compound	symmetry	case	theory	remark	result
hexagonal La2O3	P-3m1	Mn on La's site, charge 0, spin 2, about C1 symmetry, nucleus: O with 1 Mn at 1.93 Å and 3 La at 2.40 to 2.43 Å, 1.93 Å from the atom with the most spin	DD-PBE0 on HSE06 geometries	-	isotropic ¹⁷O hyperfine coupling a -0.30 MHz; axial ¹⁷O hyperfine coupling b (A∥ = a + 2b) 1.99 MHz; quadrupole coupling eQVzz/h of ¹⁷O -3.08 MHz; net spin on the atom (in its Voronoi cell) 0.025 electrons
amorphous In-Ga-Zn oxide (In:Ga:Zn = 1:4:1)	-	O atom (bonded to 1 In and 2 Ga; 2.78 Å from the defect) at an O vacancy holding two H (charge +2; as one H on metal and a hydroxyl; the missing O was bonded to 1 In, 1 Ga and 2 Zn; nearest metals Zn at 1.9 Å, Zn at 2.0 Å, Ga at 2.2 Å, In at 2.4 Å and Ga at 3.5 Å)	LAK on r²SCAN geometries	such values missed their lab check; a learned potential made the glass; the structure isn't a minimum in HSE06	quadrupole coupling C_Q of ¹⁷O 5.36 MHz